DFT results

the Au overlayer formed on −2%-strained Pd(100) at T = 305 K and F = 0.1 ML s⁻¹ was studied in VASP (PBE), where its on-terrace diffusion activation energy E_a equals 0.552 eV, its downward interlayer diffusion barrier equals 0.488 eV, its log10(island count per cm2) equals 12.74, its uncovered fraction of the seed surface after depositing 1 ML equals 6.82 % and its fraction of atoms intermixed into the seed by exchange equals 0.0 %.
Within VASP (PBE), Pd/Pd(100) at +2% strain, 400 K and 0.001 ML/s is found to have an on-terrace diffusion activation energy E_a of 0.761 eV, a log10(island count per cm2) of 12.21, an uncovered fraction of the seed surface after depositing 1 ML of 27.1 % and a fraction of atoms intermixed into the seed by exchange of 0.0 %.
Rh/Rh(100) at 520 K and 0.03 ML/s was studied in VASP (PBE), where its on-terrace diffusion activation energy E_a equals 0.800 eV, its downward interlayer diffusion barrier equals 1.03 eV, its log10(island count per cm2) equals 12.38, its uncovered fraction of the seed surface after depositing 1 ML equals 31.0 % and its fraction of atoms intermixed into the seed by exchange equals 0.0 %.
Ag/Ag(100) at +2% strain, 290 K and 0.5 ML/s was studied in DFT (PBE), where its on-terrace diffusion activation energy E_a equals 0.469 eV and its downward interlayer diffusion barrier equals 0.453 eV.